Computed values

Compound & Symmetry & System & Theory & Remark & Result \\
\hline
CaClF & P6₃/mmc & neutral missing F atom (V_F), periodic cell with 24 atoms & PBE+D3 & doubtful: a missing or small moment may come from starting with too little spin, or none & total magnetization of the cell 0.000 μB; maximum site-projected spin moment 0.000 μB \\
Ba₂O₆TiZr & Amm2 & Ta at the Ti position (Ta_Ti), 1 of 4 replaced & LDA & doubtful: the moment doesn't fit the electron count, so bands are partly filled on this k-mesh & total magnetization of the cell 0.556 μB; maximum site-projected spin moment 0.143 μB \\
cubic diamond (carbon) & - & substitutional B (B_C), 1 of 54 replaced & PBEsol & doubtful & total magnetization of the cell 0.330 μB; maximum site-projected spin moment 0.013 μB \\
K₂NbO₆Ta & P4/mmm & neutral missing O atom (V_O) (next to 2 Ta), periodic cell with 30 atoms & PBEsol & doubtful: the moment doesn't fit the electron count, so bands are partly filled on this k-mesh & total magnetization of the cell 0.774 μB; maximum site-projected spin moment 0.030 μB \\
HfZr3O8 & Pmm2 & Nb substituting for Zr (site 1 of 2), 1 in 6 & revPBE & - & total magnetization of the cell 1 μB; maximum site-projected spin moment 0.717 μB \\
FeOCl-type titanium nitride bromide & - & neutral missing Br atom (V_Br), periodic cell with 24 atoms & vdW-DF-cx & doubtful & total magnetization of the cell 0.083 μB; maximum site-projected spin moment 0.011 μB \\
manganese selenide & R3̄m & Bi at the Se position (Bi_Se), 1 of 14 replaced & PBEsol & doubtful & total magnetization of the cell 0.471 μB; maximum site-projected spin moment 4.063 μB \\
MoSSe₃W & P3m1 & neutral missing W atom (V_W), periodic cell with 24 atoms & PBE+D3(BJ) & doubtful: the moment doesn't fit the electron count, so bands are partly filled on this k-mesh & total magnetization of the cell 0.750 μB; maximum site-projected spin moment 0.072 μB \\
MgHgSeTe & R3m & neutral Mg-on-Te antisite, 28-atom cell & HSEsol & doubtful & total magnetization of the cell 2 μB \\
lanthanum oxyselenide & P3̄m1 & Hf at the La position (Hf_La), 1 of 12 replaced & r2SCAN & doubtful & total magnetization of the cell 0.001 μB; maximum site-projected spin moment 0.000 μB \\
CrLiO₆Si₂ pyroxene & C2/c & neutral Si antisite on the Cr site (Si_Cr), periodic cell with 40 atoms & PBE & - & total magnetization of the cell 10 μB; maximum site-projected spin moment 2.800 μB \\
Al3NP2 & P3m1 & neutral Al vacancy (next to 3 N and 1 P), 24-atom cell & PBE & doubtful: the moment doesn't fit the electron count, so bands are partly filled on this k-mesh & total magnetization of the cell 1.746 μB; maximum site-projected spin moment 0.156 μB \\
CaCl₈Li₆ & Fm3̄m & Cd at the Li position (Cd_Li), 1 of 12 replaced & optB88-vdW & doubtful & total magnetization of the cell 0.102 μB; maximum site-projected spin moment 0.053 μB \\
CdS₂Zn & P3m1 & Sb at the Cd position (Sb_Cd), with 25% antimony & mBJ & doubtful & total magnetization of the cell 1 μB \\
MgS₄Zn₃ & Pmm2 & P at the S position (P_S) (next to 2 Mg and 2 Zn), 25% P doping, +3% biaxial strain in the (001) plane & PBE & doubtful & total magnetization of the cell 0.183 μB; maximum site-projected spin moment 0.067 μB \\
HfSSe & P-3m1 & Sb substituting for S, 1 in 8 & PBE & doubtful & total magnetization of the cell 0.444 μB; maximum site-projected spin moment 0.241 μB \\
ScCu2InO4 & P-3m1 & neutral In vacancy, under -1% of biaxial strain in the (0001) plane, 32-atom cell & r2SCAN & - & total magnetization of the cell 3 μB; maximum site-projected spin moment 0.252 μB \\
H2CdO2 & P-3m1 & Ag substituting for Cd, under +1% of biaxial strain in the (0001) plane (on the ordered crystal's own axes), 1 in 6 & PBE & - & total magnetization of the cell 1 μB; maximum site-projected spin moment 0.451 μB \\
zincblende magnesium telluride & - & Sb at the Mg position (Sb_Mg), with 12.5% antimony & HSE06+D3(BJ) & doubtful & total magnetization of the cell 0.250 μB; maximum site-projected spin moment 0.048 μB \\
InO₇ScSi₂ & C2 & Mg at the In position (Mg_In), 1 of 4 replaced & PBE & - & total magnetization of the cell 1 μB; maximum site-projected spin moment 0.109 μB \\
Si2N2O & Cmc21 & Al substituting for Si, 1 in 12 & PBEsol & doubtful & total magnetization of the cell 0.174 μB; maximum site-projected spin moment 0.025 μB \\
AlGaP₂ & Cm & Ni at the Al position (Ni_Al) (site 1 of 2), biaxial ε_∥ = +0.8% in (001) ({311} in cubic indices), 12.5% Ni & PBE & doubtful: the moment doesn't fit the electron count, so bands are partly filled on this k-mesh & total magnetization of the cell 2.006 μB; maximum site-projected spin moment 0.852 μB \\
MgO₂Zn & P3m1 & neutral missing Zn atom (V_Zn) (site 2 of 2), periodic cell with 32 atoms & WC & doubtful: the moment doesn't fit the electron count, so bands are partly filled on this k-mesh & total magnetization of the cell 1.828 μB; maximum site-projected spin moment 0.362 μB \\
Al₂As₃In₂Sb & R3m & Sn at the Sb position (Sn_Sb), 1 of 4 replaced & PBE & doubtful: the moment doesn't fit the electron count, so bands are partly filled on this k-mesh & total magnetization of the cell 0.630 μB; maximum site-projected spin moment 0.208 μB \\